SrZrTeO6 (space group P312) was studied in HSE06+BSE, where its binding energy E_b of the lowest-energy direct exciton equals 0.770 eV, its reflectivity R(λ = 589 nm) equals 10.89 % and its refractive index at 589 nm equals 1.985.
Within r²SCAN+rVV10, MoW3Te8 (space group Imm2) (-2% biaxial strain in the (010) plane) is found to have a calculated minimum vertical band gap of 1.030 eV.